Pt4TeS3Se4 in No. 143, neutral point defect V_Se (site 2 of 2), 36-atom cell, from the pure elements by PBEsol (remark: doubtful) -> E_f 1.35 eV
PtZrSi in No. 62, neutral point defect V_Si, 24-atom cell, from the pure elements by AM05 (remark: doubtful: it includes the strain energy of another functional's geometry) -> E_f 3.60 eV
TiCrLiO4 in No. 74, neutral point defect V_Cr, 28-atom cell, from the pure elements by PBEsol -> E_f 4.41 eV
AlLaO3 in No. 140, neutral point defect V_Al, 40-atom cell, from the pure elements by RPBE (remark: doubtful: it includes the strain energy of another functional's geometry) -> E_f 11.44 eV
In6N2As3Sb in No. 156, neutral point defect V_As (site 3 of 3), 36-atom cell, from the pure elements by SCAN (remark: doubtful: it includes the strain energy of another functional's geometry) -> E_f 1.41 eV
MgLa4OS6 in No. 186, neutral point defect Mg_La (10-fold site), 24-atom cell, from the pure elements by PBE+D3 (remark: doubtful: it includes the strain energy of another functional's geometry) -> E_f 4.22 eV
C in No. 12, neutral point defect V_C (site 2 of 2), 36-atom cell, from the pure elements by LDA (remark: doubtful: it includes the strain energy of another functional's geometry) -> E_f 8.16 eV
ZrHf2CN2 in No. 156, neutral point defect V_Hf (next to 3 C and 3 N), 24-atom cell, from the pure elements by MACE-MPA-0 (machine-learned potential) -> E_f 4.77 eV
AlGaS3 in No. 12, neutral point defect V_S (next to 3 Al and 1 Ga), 30-atom cell, from the pure elements by PBE -> E_f 2.31 eV
BiSbAs2O10 in No. 2, neutral point defect V_O (site 3 of 5), 28-atom cell, from the pure elements by PBE -> E_f 0.42 eV
Pt3CoSi4 in No. 6, neutral point defect V_Pt (site 2 of 3), 32-atom cell, from the pure elements by r²SCAN+rVV10 (remark: doubtful: it includes the strain energy of another functional's geometry) -> E_f 2.65 eV
GeSi2 in No. 164, neutral point defect Si_Ge, under +1% of biaxial strain in the (0001) plane ({111} on the underlying cubic axes), 24-atom cell, Si-rich by PBEsol -> E_f 0.06 eV